Computed values

Formula & System & Method & Remark & log₁₀ of the barrier-crossing rate (s⁻¹ per free site) from the gas phase at 25 °C and 1 Torr & log₁₀ of the barrier-crossing rate (s⁻¹ per free site) from the gas phase at 250 °C and 1 Torr & log₁₀ of the barrier-crossing rate (s⁻¹ per free site) from the gas phase at 600 °C and 1 Torr \\
\hline
amorphous SiO$_{2}$ with 4.1 × 10¹⁴ F atoms/cm² & etch step (*O)2SiF2 + CF4(g) → (*O)SiF3 + *OCF3 (CF4 breaking the Si-O back bond; once the site has reacted with 1 HF), 1.45 nm² slab cell, reaction at the Si with starting bonds of 1.56 and 1.57 Å to F and 1.60 and 1.60 Å to O, of which the 1.60 Å one is cleaved & transition-state theory on RPBE//r²SCAN+rVV10 & r2SCAN+rVV10 missed its lab check on barriers; one patch of a glass that a learned potential made; one site of one small amorphous model; the surface is metastable, as it has a lower form & -62.2 & -34.7 & -19.9 \\